r2SCAN-D4/SMD//B3LYP-D4 with 12 explicit outer waters run on reaction [Cu(NH₂OH)₂(H₂O)₄]²⁺ + NH₂OH ⇌ [Cu(NH₂OH)₃(H₂O)₃]²⁺ + H₂O in aqueous solution, ligand, in any protonation state: hydroxylamine (remark: the same calculation in ωB97M-V/SMD missed its lab check; the method's mean absolute error on like measurements is 2.9 log units) finished: log10 of the binding constant at 25 °C = 4.4
rev-vdW-DF2 run on clean rutile SnO₂ (110) surface, ordered monolayer of the phosphonic acid C12H24F3O3P (R-PO(OH)2 → RPO3H* + H*, R = 12,12,12-trifluorododecyl, H* on a surface anion), packing density 4.66 molecules/nm², 2 per supercell (remark: this kind of calculation missed its lab check; sensitive to the slab's thickness; such tilts were far too large; not every molecule is bonded to the surface) finished: mean tilt of the tails from the surface normal = 36 degrees
HSE06-D3(BJ)//r2SCAN+rVV10 run on wurtzite-structured ZnO(10-10) with no adsorbates, reaction SiH2(NEt2)2 → SiH2(NEt2)* + NEt2* (dissociative adsorption), lateral cell area of 1.34 nm² (remark: r2SCAN+rVV10 missed its lab check on barriers; a higher saddle may lie on the way; crowded by its periodic images; the saddle may be that of another motion) finished: activation barrier (from the adsorbed state) = 1.05 eV, transition-state energy (relative to the separated reactants) = -2.08 eV, reverse barrier = 0.01 eV
rev-vdW-DF2//r2SCAN+rVV10 run on W(110) with an adatom, reaction W(CO)4* + CO(g) → W(CO)5* at the added W atom (originally bonded to 4 W), A = 1.77 nm² per surface cell (remark: not checked against measurements; a state may be metastable) finished: reaction energy of the ligand's uptake = -1.32 eV
rev-vdW-DF2//r2SCAN+rVV10 run on O-covered Rh(111) at a coverage of 24.1 O atoms/nm², starting from the clean surface, removal of one surface atom as Rh(g), A = 0.75 nm² per surface cell (remark: not checked against measurements; a rebuilt layer, which a real surface needn't reach; an upper bound; r2SCAN+rVV10's magnetism here may be an artefact) finished: removal energy (at the easiest site found, with any ligands taken from the surface) = 6.76 eV
HSEsol run on zircon (O₄SiZr), (Y_Zr–F_O) defect complex, charge-state-specific ground-state geometry (remark: one charge would lose its carrier to a band; not checked against measurements) finished: transition level above valence band (+1/0) = -0.02 eV, pressure coefficient of the transition level's height above the valence band (+1/0) = -6 meV/GPa, pressure coefficient of the transition level's depth below the conduction band (+1/0) = 31 meV/GPa
LAK on r2SCAN geometries run on amorphous indium gallium oxide with an atomic In:Ga ratio of 1:1, Ga atom (bonded to 4 O; to 5 O without the defect; 3.29 Å from the defect) at an O vacancy holding one H (charge -1; as H on metal; the missing O was bonded to 2 In and 1 Ga; nearest metals Ga at 1.5 Å, In at 1.8 Å, In at 2.3 Å, Ga at 3.0 Å and Ga at 3.3 Å) (remark: such values missed their lab check; a learned potential made the glass; it may ionize in a larger cell; metals trap two of the electrons, and in HSE06 such forms are almost never as stable as charge +1; the sign means little, as η is near 1) finished: quadrupole coupling C_Q of ⁷¹Ga = -18.0 MHz
transition-state theory on PBEsol with r2SCAN+rVV10's prefactor run on single Pt atom adsorbed on the Au(111) surface at a biaxial tensile strain of 3% (remark: not checked against measurements) finished: rate per path of hopping in the easiest direction (25 °C) = 3.7e+08 s⁻¹, rate per path of hopping in the easiest direction (100 °C) = 2.2e+09 s⁻¹, rate per path of hopping in the easiest direction (250 °C) = 1.6e+10 s⁻¹, rate per path of hopping in the easiest direction (400 °C) = 5e+10 s⁻¹
PBE0-D3(BJ)/SMD//B3LYP-D4 run on Ge-Si bond breaking by H2O, with assistance from H₃PO₄, in the water-solvated GeH₂(OH)-SiH₃ cluster model of SiGe, explicit solvation by 3 extra waters, 1 molar etchant, direct channel, not via an adduct (remark: this method missed its lab check) finished: Gibbs energy of the reactant complex relative to the separated reactants (25 °C) = 15.7 kJ/mol, Gibbs energy of the first transition state relative to the separated reactants (Ge-O forms, Ge-Si breaks and H transfer, 25 °C) = 161.9 kJ/mol, Gibbs energy of the intermediate relative to the separated reactants (with the bond broken and a new group on the center, 25 °C) = 151.6 kJ/mol, Gibbs energy of the second transition state relative to the separated reactants (3 H transfers, 25 °C) = 152.4 kJ/mol, Gibbs energy of the product complex relative to the separated reactants (25 °C) = 8.9 kJ/mol
r²SCAN run on amorphous multicomponent oxide with In, Ga and Zn cations in a mole ratio of 3:2:1, O atom (bonded to 3 In and 1 Ga; 3.97 Å from the defect) at an O vacancy (charge 0; the missing O was bonded to 1 In and 2 Ga; nearest metals In at 1.7 Å, Ga at 1.8 Å, Ga at 2.6 Å, Ga at 3.1 Å and In at 3.8 Å) (remark: not checked against measurements; a learned potential made the glass; with the core hole its sign may differ) finished: initial-state O 1s binding-energy shift (relative to its element's mean in the defect-free film) = 0.11 eV, initial-state O 1s binding-energy shift (relative to the same atom without the defect) = -0.04 eV
r2SCAN+rVV10 run on Ge(111), with one H on each top Ge atom, etch step (*Ge)GeCl3 → *GeCl + GeCl2(g) (GeCl2 leaving; once the site has reacted with 2 HCl), 1.25 nm² cell (remark: may include the relief of strain in an etched pit) finished: length of the new Ge-Cl bond in the product = 2.26 Å
r2SCAN + T-matrix and Boltzmann transport run on 3C-SiC [F-43m], I on C's site, charge +1, no free-carrier scattering, 1e20 defects/cm³ (remark: this method missed its lab check on dopants that give free carriers; the defect's scattering is probably a little low; may not be converged in the phonon mesh) finished: lattice thermal conductivity at 200 K = 222 W/(m K), lattice thermal conductivity at 400 K = 151 W/(m K), lattice thermal conductivity at 600 K = 115 W/(m K)